First-principles data

## pristine β-Si3N4(0001), surface N atom (bonded to 3 Si, and to Ta of the adsorbate; level with the adsorbate-free surface's top heavy atom) beside intact adsorbed Ta(NtBu)(NEt2)3, adsorption density 0.67 nm⁻²
r²SCAN ΔSCF on r²SCAN+rVV10 geometries results
remark: its lab check passed, but had no case like this; the surface is metastable, as it has a lower form
core-level N 1s binding energy (from the vacuum level of the adsorbate-free surface, calibrated to one measured line): 403.35 eV
core-level N 1s binding-energy shift (relative to the substrate's own line): 0.72 eV
initial-state part of the N 1s shift (relative to the substrate's own line): 1.00 eV
final-state (screening) part of the N 1s shift (relative to the substrate's own line): -0.28 eV

## (10-10)-oriented AlN whose outermost Al atoms each carry one NH2 and whose outermost N atoms each carry one H, N atom (in CH6AlN2; bonded to 2 H and N; accepting an H bond from N) of the adsorbed product of the step N-AlMe2* + N2H4 → N-AlMe(NHNH2)* + CH4 (earlier: AlMe3 monomer binds at N-H and loses Me as CH4), adsorption density 1.08 nm⁻²
r²SCAN ΔSCF on r²SCAN+rVV10 geometries results
remark: its lab check passed, but had no case like this; the product may have lower forms
core-level N 1s binding energy (from the vacuum level of the adsorbate-free surface, calibrated to one measured line): 404.12 eV
core-level N 1s binding-energy shift (relative to the substrate's own line): 3.26 eV
initial-state part of the N 1s shift (relative to the substrate's own line): 1.63 eV
final-state (screening) part of the N 1s shift (relative to the substrate's own line): 1.63 eV

## dimerized Ge(100) (2×1) fully covered by OH/H pairs, one per dimer, with the OH groups in line along one side of the row, N atom (in F2N; bonded to 2 F, and to Ge of the surface) of reacted NF3 (split into F2N (on Ge) and F (on Ge)), adsorption density 0.78 nm⁻²
PBEsol ΔSCF on r²SCAN+rVV10 geometries results
remark: other products may be lower; less sure, as electrons probably drifted into a level that the hole pulls down
core-level N 1s binding energy (from the vacuum level of the adsorbate-free surface, calibrated to one measured line): 406.89 eV

## hydroxylated monoclinic HfO2(-111), with 2.3 terminal OH and 2.3 bridging OH per nm², N atom (bonded to 2 C and Sn, and to Hf of the surface; one of 2 alike) of intact adsorbed Sn(NMe2)4, coverage 0.76 per nm²
HSE06 ΔSCF on r²SCAN+rVV10 geometries results
remark: its lab check passed, but had no case like this; at best metastable, as a reacted form is lower
core-level N 1s binding energy (from the vacuum level of the adsorbate-free surface, calibrated to one measured line): 403.31 eV

## OH-terminated α-cristobalite SiO2(101) bearing 4.9 single Si–OH groups per square nanometer, N atom (in C10H24N3O3W; bonded to C and W; one of 2 alike) of the adsorbed product of the step O-W(NtBu)2(NMe2)* + O3 → O-W(NtBu)2(NMeCH2-OOOH)* (earlier: W(NtBu)2(NMe2)2 binds at O-H and loses NMe2 as HNMe2), adsorption density 0.61 nm⁻²
r²SCAN ΔSCF on r²SCAN+rVV10 geometries results
remark: its lab check passed, but had no case like this; the product may have lower forms
core-level N 1s binding energy (from the vacuum level of the adsorbate-free surface, calibrated to one measured line): 402.87 eV

## TiN(111) with a complete NH monolayer at the would-be N positions, surface N atom (bonded to H, and to C of the adsorbate; accepting 2 H bonds from N; 2.0 Å above the adsorbate-free surface's top heavy atom) beside reacted CO2 (turned into CHNO2 (with NH from the slab, on Ti)), adsorption density 1.08 nm⁻²
r²SCAN ΔSCF on r²SCAN+rVV10 geometries results
remark: its lab check passed, but had no case like this; an idealized termination; other products may be lower; the hole is probably overscreened in this small cell
core-level N 1s binding energy (from the Fermi level, calibrated to one measured line): 397.64 eV
core-level N 1s binding-energy shift (relative to the substrate's own line): 0.42 eV
final-state (screening) part of the N 1s shift (relative to the substrate's own line): 1.93 eV